DFT (r2SCAN) run on YSc2AlN4 (R-3m), at 3 GPa finished: cell volume per atom = 11.2 Å³ per atom
HSEsol run on Cs3RbLi2P2 (Pm), +3% uniaxial strain along [100] finished: computed direct gap E_g,dir = 1.500 eV
MACE-MPA-0 (machine-learned potential) run on Sr2AuSi (Amm2) finished: minimum optical phonon frequency ω_min at the Γ point (imaginary modes negative) = 57.36 cm^-1
vdW-DF-cx run on WNbSiGe (Pmm2) (remark: doubtful: it includes the strain energy of another functional's geometry) finished: ΔH_f = -0.12 eV per atom
MS1 run on NiAgCu3 (Imm2), +3% biaxial strain in the (001) plane finished: DOS within ~0.2 eV of E_F = 0.442 states/eV per atom
DFT (r2SCAN) run on FrBe2BO3F2 (R32), +1% biaxial strain in the (0001) plane finished: E(ε) − E(0) = 1.903 meV per atom, mean in-plane stress σ_∥ (positive = tensile) = 2.159 GPa
DFT (r2SCAN) run on Rb4AuI3 (Cmmm), at 2 GPa finished: a = 9.887 angstrom, b lattice parameter = 13.98 angstrom, lattice parameter c = 4.946 angstrom, mass density = 4.466 g/cm3, average nearest-neighbour interatomic distance = 3.456 angstrom, minimum first-shell coordination distance d_min of Au = 3.413 angstrom
AM05 run on Sr2Ag3 (Immm) finished: cell volume per atom = 26.7 Å³ per atom
MACE-MPA-0 (machine-learned potential) run on VFeSb (F-43m), at 2.5 GPa (remark: without LO-TO splitting) finished: maximum zone-center phonon frequency (no LO-TO splitting) = 224 cm^-1
DFT (r2SCAN) run on CuAg2Ni3O6 (C2/m) (remark: doubtful) finished: cell volume per atom = 10.3 Å³ per atom
HSEsol run on Mg2HgZn3Se6 (P3m1) finished: computed electronic band gap = 1.39 eV
BEEF-vdW run on FeCuN (P4/nmm) finished: DOS within ~0.2 eV of E_F = 0.799 states/eV per atom, spin polarization ratio near the Fermi energy = -46.09 %, maximum atom-resolved spin moment = 1.998 Bohr magnetons
AM05 run on Ag2SnH6 (Fm-3m) finished: DOS within ~0.2 eV of E_F = 0.175 states/eV per atom
PET-OMAD-S (machine-learned potential) run on MgHgTe2 (P3m1) finished: B_0 = 38 GPa
DFT (r2SCAN) run on K2ScInI4Br2 (P-1) finished: minimum optical phonon frequency ω_min at the Γ point (imaginary modes negative) = 30.71 cm^-1, relative permittivity ε_r (electronic contribution, averaged over directions) = 4.004, directionally averaged long-wavelength refractive index = 2.001
TM run on In2Al2PSb3 (Pmm2) finished: cell volume per atom = 29.1 Å³ per atom
vdW-DF-cx run on CsMgZnBO3Br2 (R3) (remark: doubtful) finished: directional harmonic mean hole mass ⟨1/m_h*⟩⁻¹ = 2.357 mₑ
mTASK run on Ag5H4F (R-3m) finished: CBM effective mass = 0.14 mₑ
HSEsol run on SeS (selenium monosulfide) (P1), +3% biaxial strain in the (010) plane, other dimensions held finished: computed electronic band gap = 2.39 eV
DFT-PBEsol run on Co2TaSi2 (Fmmm) finished: cell volume per atom = 12.4 Å³ per atom
r2SCAN+rVV10 run on 1T-silicon ditelluride, +1.2% biaxial strain in the (0001) plane finished: cell volume per atom = 28.4 Å³ per atom
RPA@r2SCAN run on KNa2CuO2 (I4/mmm) finished: ΔH_f = -1.28 eV per atom
DFT (r2SCAN) run on Ba2RuZnO6 (Fm-3m), +1% uniaxial strain along [111] (remark: not the ground state) finished: magnetic moment per atom = 0.20 μB per atom
vdW-DF2 run on Sn2SiGe5 (Cm), +3% biaxial strain in the (001) plane finished: computed electronic band gap = 0.00 eV